## YTi2Rh2 (I4/mmm, no. 139), neutral antisite Ti on the Rh sublattice, 25-atom cell
BLYP results
DOS within ~0.4 eV of E_F: 0.972 states/eV per atom

## TaNbVN3 (P3m1, no. 156)
HSE12s results
DOS within ~0.4 eV of E_F: 0.055 states/eV per atom

## BeAg2SnTe4 (I-42m, no. 121), Pb dopant on an Ag site, 1 in 8
DFT (LDA) results
remark: doubtful: the average over energy may be far from the value at the Fermi level itself, and can even change the other way
DOS within ~0.4 eV of E_F: 0.316 states/eV per atom

## Sn5Te7 (P-3m1, no. 164), P dopant on a Te site (site 1 of 4), 1 in 21
DFT (r2SCAN) results
DOS within ~0.4 eV of E_F: 0.425 states/eV per atom

## Ga4NP2Sb (Pmm2, no. 25)
hybrid DFT (HSE06) results
DOS within ~0.4 eV of E_F: 0.070 states/eV per atom

## NbS (niobium monosulfide) (P-3m1, no. 164), Bi dopant on a Nb site, 1 in 18
GFN1-xTB (tight binding) results
remark: doubtful: it relaxed to a cell whose proportions differ from the given one's by over 8%
DOS within ~0.4 eV of E_F: 1.609 states/eV per atom

## Sr2Cu3O5 (Cmmm, no. 65), Ag dopant on a Cu site (site 1 of 2), 1 in 12
DFT (PBEsol) results
DOS within ~0.4 eV of E_F: 0.266 states/eV per atom

## Ti3ZnC (R-3m, no. 166)
r2SCAN+D3(BJ) results
DOS within ~0.4 eV of E_F: 0.557 states/eV per atom

## Hf2MoGa5 (I4/mmm), neutral Ga vacancy (next to 6 Ga, 4 Hf and 2 Mo), 32-atom cell
DFT (r2SCAN) results
DOS within ~0.4 eV of E_F: 0.458 states/eV per atom

## ScPdNi4 (F-43m), Zr substituting for Sc, 1 in 4
DFT (LDA) results
DOS within ~0.4 eV of E_F: 1.245 states/eV per atom

## Zr3Co2Ga4 (P-6, no. 174), neutral antisite Co on the Ga sublattice (9-fold site), 27-atom cell
DFT (PBEsol) results
DOS within ~0.4 eV of E_F: 0.691 states/eV per atom

## SrPdP (P-6m2), neutral Pd interstitial, 24-atom cell
DFT (r2SCAN) results
remark: doubtful
DOS within ~0.4 eV of E_F: 0.391 states/eV per atom